Simulation summary

formula	symmetry	theory	result
tetragonal francium ruthenium oxide (Fr₄RuO₄)	I4/m	r2SCAN+rVV10	NN Ru–O separation 1.90 Å; NN Fr–O separation 2.85 Å
orthorhombic thallium copper scandium sulfide (TlCuSc₂S₄)	Cmcm	DFT (r2SCAN)	NN Cu–S separation 2.27 Å; NN Sc–S separation 2.56 Å; NN Tl–S separation 3.03 Å
rhombohedral Ba₁₀N₅ClF₄	R-3m	DFT (r2SCAN)	NN Ba–N separation 2.76 Å; NN Ba–F separation 2.94 Å; NN Ba–Cl separation 3.32 Å
monoclinic calcium titanium rhenium oxide (Ca₂TiReO₆)	P2₁/m	r2SCAN+U	NN Re–O separation 1.97 Å; NN Ti–O separation 1.97 Å; NN Ca–O separation 2.34 Å